r2SCAN with half a core hole gives an O atom (neighbours Zn at 1.98 Å (which has 4 O), Zn at 2.08 Å (4 O), In at 2.14 Å (6 O), In at 2.16 Å (6 O)) in amorphous phase of In-Ga-Zn-O with 3:1:2 cation stoichiometry (quenched structure 6, no defects, broadening of 1 eV, energy axis shifted so the ZnO peak matches experiment) (remark: not checked against measurements; a learned potential made the glass) a maximum cross-section σ_max of the 1st of 3 O K-edge absorption peaks of 0.82 Mb, an O K-edge absorption cross section at the 2nd of 3 peaks of 1.07 Mb and an absolute height of the 3rd of 3 oxygen K-edge absorption peaks of 0.99 Mb.
r²SCAN gives the Σ = 9 (221)[1-10] symmetrical tilt boundary in fcc Cu (mode I loading normal to the GB, 0 K, lateral lattice clamped, bicrystal with 40 sites, narrowest span 2.5 Å, interboundary distance 12 Å, 450 eV cutoff) (remark: not checked against measurements) a last normal stress before it first gives way of 13.2 GPa.
RPBE on r2SCAN geometries gives Ca migration by the vacancy mechanism in Mo3Si in Pm-3n (on Mo's site, paired with a vacancy of Mo) (remark: the same calculation in r2SCAN missed its lab check) an activation energy of diffusion at a fixed vacancy concentration of 2.37 eV.
rev-vdW-DF2 gives the reaction Mo((CH3)3CN)2Cl2(g) + SiH4(g) → Mo(s) + 2 CH3C(CH2)CH3(g) + SiCl2(g) + 3 H2(g) + N2(g) (remark: this method missed its lab check, putting depositions too far uphill) a ΔE_rxn (electronic) of 2.74 eV, a free energy of reaction, ΔGr, at 200 °C and a partial pressure of 1 bar for each gas of -1.20 eV, a free energy of reaction, ΔGr, at 300 °C and a partial pressure of 1 bar for each gas of -1.91 eV and a free energy of reaction, ΔGr, at 400 °C and a partial pressure of 1 bar for each gas of -2.63 eV.
r²SCAN predicts that ordered Ti-for-Ru substitution (1 per 16 Ru sites) in Ru in P6_3/mmc, hexagonal (Ru15Ti (P-6m2), uncharged cell, stretched in the [0001] direction with all other strains free to relax) (remark: not checked against measurements; run without spin, though a magnetic state lies lower at the highest stress; earlier instabilities weren't tested; the pure host has one before its peak) has an ideal tensile strength (first maximum of the true stress) of 36.7 GPa, an engineering tensile strain at peak stress of 12.5 % and a Δσ_ideal/σ_ideal(pure host) of -19.4 %.
HISS + transition-state theory with r2SCAN prefactors predicts that interstitial H in a non-crystalline In-Ga-Zn mixed oxide (In:Ga:Zn = 2:2:1 by moles of metal) (simulation cell of 168 atoms, sample ID 7) (remark: a learned potential made the glass; the activation energy is too high, to judge by measurements) has a log10 of the defect diffusion coefficient in cm²/s for charge state +1 at 100 °C of -16.7, a log10 of the defect diffusion coefficient in cm²/s for charge state +1 at 200 °C of -13.6, a log10 of the defect diffusion coefficient in cm²/s for charge state +1 at 300 °C of -11.5 and a log10 of the defect diffusion coefficient in cm²/s for charge state +1 at 400 °C of -10.0.
r²SCAN gives an O atom (bonded to 4 In; 3.87 Å from the defect) at interstitial H (charge -1; as a hydroxyl; nearest metals In at 2.6 Å, In at 2.7 Å, In at 2.7 Å, In at 2.7 Å and In at 2.7 Å) in amorphous phase of In-Ga-Zn-O with 4:1:1 cation stoichiometry (remark: such values missed their lab check; a learned potential made the glass; the structure isn't a minimum in HSE06; it may ionize in a larger cell; metals trap two of the electrons, and in HSE06 such forms are almost never as stable as charge +1) an electric quadrupole coupling constant C_Q of the O-17 nucleus of -3.40 MHz and a quadrupolar asymmetry parameter ηQ of 0.43.
r²SCAN gives P on Si's site next to a vacancy of Si in HfSiO4 in I41/amd (charge -3) a net Bader charge of one hafnium atom located 4.5 Å from the centre of the defect of 2.71 e and a net Bader charge of one oxygen atom located 4.7 Å from the centre of the defect of -1.49 e.
GGA-PBEsol gives Ir adatom at a close-packed Nb(110) step (remark: the adatom is metastable, as it's lower once it enters or rearranges the surface) a dNN(Nb) at the step foot of 2.42 Å, a QTAIM charge at the foot of the step of -1.22 e and a Hirshfeld local magnetic moment magnitude at the bottom of the step of 0.00 μB.
r2SCAN with semicore states predicts that an In atom (bonded to 6 O at 2.11 to 2.56 Å) in amorphous In-Ga-Zn oxide (In:Ga:Zn = 3:2:1) (defect-free, quenched sample 3) (remark: such values missed their lab check, which had only other elements; a learned potential made the glass) has a ¹¹⁵In NMR quadrupolar coupling parameter C_Q of 116 MHz.
harmonic transition-state theory on RPBE//rev-vdW-DF2 gives the reaction Cu(dmap)* → Cu* + dmap* on Al/Cu-terminated θ-CuAl2(101) (dmap: 1-dimethylamino-2-propoxide) a log10 of the forward rate constant in s⁻¹ at 200 °C of 9.7, a log10 of the forward rate constant in s⁻¹ at 300 °C of 10.2, a log10 of the forward rate constant in s⁻¹ at 400 °C of 10.6 and a log10 of the reverse rate constant in s⁻¹ at 300 °C, per site at unit coverages of 9.6.
rev-vdW-DF2 predicts that the reaction CHCHCH* → C2H2* + CH* on Co(0001) (remark: the saddle has no imaginary mode on a rigid slab; DFT didn't follow the whole path) has a transition-state C–C bond length for the bond being broken of 1.97 Å, a transition-state net Bader charge of the adsorbate of -1.06 e and a ZPE correction to the forward barrier of -0.06 eV.
r2SCAN-D4//ωB97X-D3(BJ) gives the reactant complex of the gas-phase ligand exchange GaH2F + BH3 → GaH3 + BH2F (singlet) (remark: not checked against measurements) a ΔH_298 with respect to the isolated reactants of -141.3 kJ/mol.
DD-PBE0 on HSE06 geometries predicts that a substitutional Zr impurity at the Hf site adjacent to interstitial N (Zr(Hf)–N(i)) in monoclinic HfO2 (charge 0, spin 1/2, about C1 symmetry, nucleus: Hf with 7 O at 2.07 to 2.29 Å and 1 N at 2.21 Å, 2.21 Å from the atom with the most spin) (remark: this charge is never the stable one; the isotropic part lacks core polarization) has an isotropic component of the ¹⁷⁷Hf hyperfine tensor of -11.7 MHz and a ¹⁷⁷Hf dipolar HFC A_dip (A∥ = A_iso + 2A_dip) of -0.20 MHz.
r2SCAN+rVV10 gives the etch step (*O)SiF3 + CHF3(g) → *OCHF2 + SiF4(g) (CHF3 breaking the last Si-O back bond; once the site has reacted with 2 HF) on amorphous SiO2 with 4.1 OH per nm² (at the Si that starts bonded to F at 1.56, F at 1.57, F at 1.57 and O at 1.60 Å, whose 1.60 Å bond breaks, 1.45 nm² cell) (remark: one patch of a glass that a learned potential made; one site of one small amorphous model; the saddle may be that of another motion; the surface is metastable, as it has a lower form; so low a frequency is only rough) a lower-bound value of the transition structure's imaginary frequency of 107 cm^-1.
optB88-vdW//rev-vdW-DF2 predicts that the reaction CF2* → CF* + F* on Ir(100) (remark: not checked against measurements) has a ΔrE for separately adsorbed species of -0.62 eV.
r2SCAN with semicore states gives an O atom (bonded to 2 In and 2 Zn at 2.01 to 2.23 Å) in amorphous In-Ga-Zn oxide (In:Ga:Zn = 5:1:3) (defect-free, quenched sample 5) (remark: such values missed their lab check; a learned potential made the glass) an electric quadrupole coupling constant C_Q of the O-17 nucleus of 2.91 MHz.
transition-state theory with Eckart tunneling on r2SCAN-D4//ωB97X-D3(BJ) gives the reaction of SnH2(CH3)2 with H2 to form SnH3(CH3) and CH4 in the gas phase (remark: the same calculation in ωB97M-V missed its lab check on rates) a log10 k at 100 °C (high-pressure limit, k in cm³ molecule⁻¹ s⁻¹) of -46.1, a log10 k at 200 °C (high-pressure limit, k in cm³ molecule⁻¹ s⁻¹) of -39.8, a log10 k at 300 °C (high-pressure limit, k in cm³ molecule⁻¹ s⁻¹) of -35.1 and a log10 k at 400 °C (high-pressure limit, k in cm³ molecule⁻¹ s⁻¹) of -31.6.
ωB97M-V//ωB97X-D3(BJ) predicts that the gas-phase dissociation Cr(CO)5(NCMe)⁻ (in loosely held pieces) → Cr(CO)5⁻ + MeCN (NCMe: acetonitrile) (remark: not checked against measurements; the ion may have a lower form) has a dissociation energy (T = 0 K) of 0.37 eV.
r2SCAN+rVV10 predicts that the etch step (*NH)2(*O)Si(OH) + HF(g) + HF(g) → (*NH)2(*O)SiF + HF(g) + H2O(g) (HF replacing OH, with a second HF as the proton's relay) on NH2/OH/NH-terminated a-Si2N2O (1.7, 3.4 and 3.4 groups/nm², respectively) (reacting Si: initial d(Si-O) = 1.62, 1.66 Å, d(Si-N) = 1.70, 1.73 Å, 1.62 Å bond broken, 1.18 nm² supercell) (remark: its edge-sharing tetrahedra may be unusually reactive; one patch of a glass that a learned potential made; one site of one small amorphous model; the surface is metastable, as it has a lower form) has a zero-point energy correction to the reaction energy from separated reactants to separated products of 0.01 eV.
DD-PBE0 on HSE06 geometries predicts that a substitutional Te impurity at the As site adjacent to a Ga monovacancy (Te(As)–V(Ga)) in zincblende GaAs in F-43m, cubic (charge 0, spin 1, about C3v symmetry, nucleus: Ga with 4 As at 2.45 to 2.46 Å, 4.82 Å from the atom with the most spin, mean of 6 alike) (remark: the ground state is unsure; probably depends on the cell's size; the isotropic part lacks core polarization) has a gallium-69 contact hyperfine constant of -5.44 MHz and a b(⁶⁹Ga) (axial hf term, A∥ = a + 2b) of 0.18 MHz.
RPBE//r2SCAN+rVV10 gives the reaction 1/2 F2(g) → F(surface) on initially bare Pd(111), after adsorbing 15.3 F per nm² (0.79 nm² cell) (remark: r2SCAN+rVV10 missed its lab check; a rebuilt layer, which a real surface needn't reach; its electronic state is in doubt; r2SCAN+rVV10's magnetism here may be an artefact) a mean ΔE_rxn from zero up to this coverage of -1.68 eV and a mean energy of reaction for raising the coverage from 11.5 per nm² to this value of -1.73 eV.
rev-vdW-DF2 gives an ordered monolayer of the thiol C18H38S (R-SH → RS* + ½ H2, R = octadecyl) on pristine ZrN(100) (areal density 4.77 nm⁻², 1-molecule supercell) (remark: this kind of calculation missed its lab check; such changes were mostly too negative) an overlayer-induced change in work function ΔW of 0.87 eV.
r2SCAN+rVV10 predicts that an isolated Si adatom on Rh(100) (remark: the program warned about an electronic state) has a place-exchange energy with a surface atom of 0.612 eV.